Simulation summary

With MACE-MPA-0 (machine-learned potential), we obtain for hexagonal Zr3PdPtNiAl3 (space group P-6, no. 174) a formation enthalpy of -0.83 eV per atom.
With mTASK, we obtain for orthorhombic MgVO3 (space group Cmcm, no. 63) (+1.6% biaxial strain in the (100) plane, other dimensions held) a highest spin magnetic moment among all atomic sites of 1.153 μ_B.